Simulation summary

cubic HgSrBaGe (space group No. 216) (in the unit cell of BaSrHgSn) was studied in LDA (remark: doubtful: the gap is so narrow that the bands may be crossed or inverted), where its calculated E_g (direct) equals 0.334 eV.

Within r2SCAN+rVV10, SnBiTe3 (space group P21/m) is found to have a mean distance between the tin site and the 6 closest atoms of 3.084 Å.

Within LDA, monoclinic PdAg3PtNb (space group No. 12) (remark: doubtful: it includes the strain energy of another functional's geometry) is found to have an energy relative to the Pm ordering of 10.64 meV per atom.

rhombohedral LaClAt2 (space group No. 160) was studied in PET-MAD-S 1.6+D3(BJ) (machine-learned potential) (remark: without LO-TO splitting), where its top zone-centre optical mode equals 264 1/cm.